Simulation summary

We ran TASK on amorphous Ga-Zn oxide (Ga:Zn = 2:1) (remark: a learned potential made the glass; not checked against measurements) and found that its mean electron effective mass is 0.337 m_e.

When the reaction MoCpN(CO)2* → MoCp(CO)2* + N* on Mo(110) is calculated with optB88-vdW//rev-vdW-DF2 (remark: this method puts whole depositions too far uphill), the reaction energy (each species adsorbed separately) is 0.27 eV.